First-principles data

- Sn4MnTe5 (space group I4): r2SCAN+rVV10 shortest Mn–Te bond length 2.93 angstrom, shortest Sn–Te bond length 3.10 angstrom
- Pb2LiSbTe4 (space group P2/m): r2SCAN+rVV10 shortest Li–Te bond length 3.00 angstrom, shortest Sb–Te bond length 3.06 angstrom, shortest Pb–Te bond length 3.19 angstrom
- Zn11La (space group I4_1/amd): r2SCAN meta-GGA NN Zn–Zn separation 2.57 angstrom, shortest La–Zn bond length 3.27 angstrom
- Al2GaNi9 (space group P4/mmm): r2SCAN meta-GGA shortest Ni–Al bond length 2.49 angstrom, NN Ni–Ni separation 2.49 angstrom, shortest Ni–Ga bond length 2.50 angstrom